1. β-Ga2O3(010) prehydroxylated to 5.8 terminal and 5.8 bridging OH per nm² and then covered with 1.5 adsorbed HCl per nm², 1.37 nm² cell: HSE06//r2SCAN+rVV10 highest occupied energy level in the top half of the slab with respect to vacuum -7.87 eV, LUMO level of the upper half of the slab relative to vacuum -3.17 eV